DFT results

| formula | space group | case | functional | remark | result |
|---|---|---|---|---|---|
| amorphous Si3N4 with 4.3 NH2 and 4.3 NH per 100 Å² of surface | - | reaction [C2H3O2]* + RuCpEt(CO)2 → [C2H3O2]Ru(C5H5)Et(CO)* + CO (RuCpEt(CO)2 = dicarbonyl(cyclopentadienyl)(ethyl)ruthenium) at a full inhibitor layer of acetic acid (bound by AcOH + NH2* → C2H3O2* + NH3; 4.3 per nm²), less one molecule per cell,, 1.16 nm² supercell, gas pressure 10 Pa | transition-state theory on r²SCAN+rVV10 | not checked against measurements; an unconfirmed saddle; its edge-sharing tetrahedra may be unusually reactive; one patch of a glass that a learned potential made; the slab has a lower form; with estimated vibrations | log10 of the net rate per site in s⁻¹, ignoring competing reactions (150 °C) -24.1; log10 of the net rate per site in s⁻¹, ignoring competing reactions (250 °C) -20.0; log10 of the net rate per site in s⁻¹, ignoring competing reactions (350 °C) -17.3 |
| tetragonal CaCu2Si2 | I4/mmm | (111) single crystal, in-plane transport perpendicular to [1-10], fully diffuse surface scattering (p = 0) | r²SCAN + a Boltzmann size-effect model | not checked against measurements; its bulk resistivity comes from a calculation that missed its lab check | square-wire resistivity at 295 K (5 nm wide) 25.3 μΩ cm; square-wire resistivity at 295 K (10 nm wide) 16.1 μΩ cm; square-wire resistivity at 295 K (20 nm wide) 11.5 μΩ cm |
| beta-Ga2O3 | C2/m | As on O's site, on the O site with 3 Ga neighbours at a mean 1.87 Å, net spin 0 μB at charge +1 and 1 μB at charge 0, in a metastable form at charge 0 | DD-r²SCAN | one charge is never the lowest (negative U) | transition level above valence band (+1/0) 4.30 eV; transition level below conduction band (+1/0) 1.24 eV |
| amorphous InGaZnO4 of low density (4.75 g/cm³) | - | O atom (bonded to 1 In and 2 Ga at 1.87 to 2.14 Å), defect-free, quenched sample 3 | r2SCAN meta-GGA | such values missed their lab check; a learned potential made the glass | quadrupole coupling C_Q of ¹⁷O 6.15 MHz; field-gradient asymmetry η 0.36 |
| reaction cyclo[CH2CH2CH2CHCHCH]* → chd* + H* on Al-terminated Al3Ti(110) | - | chd: 1,3-cyclohexadiene | harmonic transition-state theory on rev-vdW-DF2 | this method missed its lab check on barriers | log10 of the forward rate constant in s⁻¹ (200 °C) 2.2; log10 of the forward rate constant in s⁻¹ (300 °C) 4.1; log10 of the forward rate constant in s⁻¹ (400 °C) 5.5; log10 of the backward rate constant in s⁻¹ (300 °C, per site at unit coverages) 8.2 |
| tetragonal ZrO2:Al,W (P42/nmc, 6.25% Al and 3.12% W relative to all cations) | - | zero stress, one Zr29Al2WO64 special quasirandom structure (SQS) | r²SCAN+rVV10 | the tetragonal cell is distorted, and is tetragonal only on average | density 6.025 g/cm³; effective polar phonon frequency 231 cm-1 |
| a-InGaZnO (In:Ga:Zn = 5:1:6) | - | In atom (bonded to 5 O; 3.47 Å from the defect) at interstitial H (charge -1; as a hydroxyl; nearest metals In at 2.2 Å, Zn at 2.4 Å, Zn at 2.5 Å, In at 2.5 Å and In at 2.9 Å) | r2SCAN meta-GGA | not checked against measurements; a learned potential made the glass; metals trap two of the electrons, and in HSE06 such forms are almost never as stable as charge +1; includes a lasting rearrangement of the glass; without the cell's charged background, about 0.2 eV higher per unit of positive charge; with the core hole its sign may differ | initial-state In 1s binding-energy shift (relative to its element's mean in the defect-free film) 0.32 eV; initial-state In 1s binding-energy shift (relative to the same atom without the defect) -0.01 eV |
| diamond (C) | - | substitutional In impurity, most stable geometry for each charge state | r2SCAN meta-GGA | - | relaxation volume (charge -1, Fermi level at the valence band top) 16.8 Å³; relaxation volume (charge -1, Fermi level at the conduction band bottom) 16.0 Å³; slope of the formation energy with tensile biaxial strain in the (001) plane (charge -1, Fermi level at the valence band top) -843 meV/%; slope of the formation energy with tensile strain under uniaxial stress along [110] (charge -1, Fermi level at the valence band top) -416 meV/% |